Mg3BN3 (P63/mmc) by r2SCAN+rVV10 → shear modulus 40 GPa, Young's modulus 108 GPa
monoclinic CrSO4·3H2O (#9) by r2SCAN+U → shear modulus 17 GPa, Young's modulus 46 GPa
orthorhombic GaNiSm (#62) by r2SCAN → shear modulus 24 GPa, Young's modulus 65 GPa
hexagonal Ba3IrC3N3 (#176) by r2SCAN → shear modulus 22 GPa, Young's modulus 58 GPa
Li3BS3 (Pnma) by r2SCAN → shear modulus 13 GPa, Young's modulus 34 GPa
DyAg2In (Fm-3m) by PBEsol → shear modulus 29 GPa, Young's modulus 80 GPa
ErTi4N6 (Cmcm) by r2SCAN → shear modulus 161 GPa, Young's modulus 396 GPa
monoclinic Zr4NaTe2Se6 (#12) by r2SCAN → shear modulus 15 GPa, Young's modulus 38 GPa
rhombohedral RhFeCa3O6 (#167) by r2SCAN → shear modulus 68 GPa, Young's modulus 174 GPa
orthorhombic Ta5B6 (#65) by PBEsol → shear modulus 228 GPa, Young's modulus 548 GPa
hexagonal Bi2CoY6 (#189), nonmagnetic calculation by r2SCAN → shear modulus 28.9 GPa, Young's modulus 74.7 GPa
parakeldyshite (ZrNa2Si2O7) by r2SCAN → shear modulus 39 GPa, Young's modulus 95 GPa
orthorhombic MoGa2O6 (#60) by r2SCAN+rVV10 → shear modulus 66 GPa, Young's modulus 180 GPa
hexagonal Pb3Zr5As (#193) by r2SCAN → shear modulus 66 GPa, Young's modulus 166 GPa
TaNbN (P4/nmm) by r2SCAN → shear modulus 127 GPa, Young's modulus 329 GPa
MgPd5Hg2 (I4/mmm) by r2SCAN → shear modulus 42 GPa, Young's modulus 115 GPa
monoclinic ordered GeTe0.5S0.5 (#11) by r2SCAN → shear modulus 17 GPa, Young's modulus 40 GPa
triclinic Hf15CaO31 (#1) by r2SCAN → shear modulus 94 GPa, Young's modulus 245 GPa
HfZr3O (R3) by r2SCAN+rVV10 → shear modulus 68 GPa, Young's modulus 176 GPa
YCo12B6 (R-3m) by r2SCAN → shear modulus 118 GPa, Young's modulus 298 GPa
monoclinic Ni2CaSi3 (#12) by r2SCAN → shear modulus 76 GPa, Young's modulus 191 GPa
V2ReOs (Fm-3m) by r2SCAN → shear modulus 159 GPa, Young's modulus 406 GPa
rhombohedral HgCa18Sr8O27 (#166) by r2SCAN → shear modulus 68 GPa, Young's modulus 170 GPa
Ca2Ge3O8 (C2/m) by PBEsol → shear modulus 61 GPa, Young's modulus 161 GPa